DFT results

SevenNet-0 (machine-learned potential) gives K2BaPtO4 in I-4m2 an atomic volume of 18.7 Å3/atom. HSE06 gives Tl₂PBi in I4̄2d (+3% shear strain between [001] and [110]) a calculated bandgap energy of 0.00 eV. HSE06 gives Ag2SnSSe2 in Cmc21 a calculated bandgap energy of 0.92 eV. r²SCAN gives Cr₄PdAlS₈ in F4̄3m (spins parallel) a highest spin moment of any atom of 2.814 μ_B. PBEsol+DMFT gives NbCo₃Ge₂ in P4/mmm a max. long-lived d moment (PM state) of 0.283 μ_B, a max. d-shell μ_inst of 1.730 μ_B and a quasiparticle mass enhancement factor m*/mb of 1.492. rSCAN predicts that CaSn₂Se₃ in P3̄m1 has an atomic volume of 27.3 Å3/atom. r²SCAN-L predicts that InGa₅AsSb₅ in P3m1 (+1.2% uniaxial strain along [0001]) has an atomic volume of 29.2 Å3/atom. r²SCAN+rVV10 gives Ga₂Al₂NSb₃ in P3m1 an average DOS within approximately ±0.2 eV of the Fermi level of 0.099 states/eV per atom.